{"formula": "BeS", "sg": "Pm-3n, cubic", "xc": "r²SCAN", "atomic volume [A^3/atom]": 18.0}
{"formula": "CdBr2", "sg": "Cmcm, orthorhombic", "xc": "HSE06+D3", "atomic volume [A^3/atom]": 31.3}